Calculated properties

compound; space group; system; method; remark; result
NbW3Se7Te; P3m1; -; TM; -; density of states within about 0.4 eV of the Fermi energy 0.273 states/eV per atom
Y3Mn3S8; #166; -; vdW-DF2; not the ground state; "density of states within about 0.4 eV of the Fermi energy 0.184 states/eV per atom; spin polarization near E_F 81.34 %; highest spin magnetic moment among all atomic sites 4.399 Bohr magnetons"
Hf2Te3; #148; -; r²SCAN; -; density of states within about 0.4 eV of the Fermi energy 0.447 states/eV per atom
TaNb2N3; #164; C_N (site 4 of 4), 1/24 substitution; GGA-PBEsol; -; density of states within about 0.4 eV of the Fermi energy 0.226 states/eV per atom
V4ZnGeC2; P-6m2; N substituting for C, 1 in 8; mBEEF; -; density of states within about 0.4 eV of the Fermi energy 0.660 states/eV per atom
Nb2V2CN3; P3m1; neutral C vacancy, 32-atom cell; r²SCAN; -; density of states within about 0.4 eV of the Fermi energy 0.421 states/eV per atom
V2Sn3Se10; #12; -; r²SCAN; -; "density of states within about 0.4 eV of the Fermi energy 0.392 states/eV per atom; spin polarization near E_F 60.80 %; highest spin magnetic moment among all atomic sites 1.372 Bohr magnetons"
Zr2Ta3Ir; #194; neutral V_Zr, supercell size: 36 atoms; r²SCAN; doubtful: the average over energy may be far from the value at the Fermi level itself, and can even change the other way; density of states within about 0.4 eV of the Fermi energy 0.800 states/eV per atom
Ta3Cr8Ga; #156; neutral V_Ta (next to 12 Cr, 3 Ga and 1 Ta), supercell size: 36 atoms; GGA-PBEsol; -; density of states within about 0.4 eV of the Fermi energy 0.950 states/eV per atom
Sn3Ge13; #8; neutral V_Sn (site 3 of 3), supercell size: 48 atoms; r2SCAN+SOC; doubtful: a label or description may not fit the structure that was computed; density of states within about 0.4 eV of the Fermi energy 0.136 states/eV per atom
ThIrSi3; #107; neutral Si_Ir, supercell size: 25 atoms; GGA-PBEsol; -; density of states within about 0.4 eV of the Fermi energy 0.468 states/eV per atom
AgCuAl3; #164; -; GGA-PBEsol; -; density of states within about 0.4 eV of the Fermi energy 0.296 states/eV per atom